First-principles data

G₀W₀@r2SCAN, before the exciton gives monoclinic SbB$_{3}$O$_{6}$ in C2 a one-shot GW bandgap before subtracting the exciton binding energy of 6.55 eV.
G₀W₀@r2SCAN, before the exciton gives AgSbSeO2F6 in P21/c a one-shot GW bandgap before subtracting the exciton binding energy of 4.60 eV.